formula	system	theory	d_avg(Ge–S) [Å]	d_avg(Ge–N) [Å]	shortest intermolecular sulfur–hydrogen contact distance [Å]	shortest intermolecular carbon–hydrogen contact distance [Å]	nearest H–H distance between neighbouring molecules [Å]
solid C12H28GeN2S3 (SMILES CN(C)CC(C)(C)[S][Ge]1([S-])[S]C(C)(C)C[N+]1(C)C)	molecular crystal, SG P21/c, 4 f.u./primitive cell	rev-vdW-DF2	2.231	2.221	2.70	2.77	2.20